DFT results

[r2SCAN+rVV10] Sn2SbS2I3 [Cmc2_1]: enthalpy of formation = -0.42 eV/atom
[r2SCAN+rVV10] Sr7Ge5N4 [P21/m]: theoretical energy band gap = 0.00 eV
[r2SCAN+rVV10] TlCu3In7Te12I [R3]: volume = 33.6 Å3/atom
[r2SCAN meta-GGA] Hf2GeSiTe2 [Pccm], (010) surface: workfunction = 4.76 eV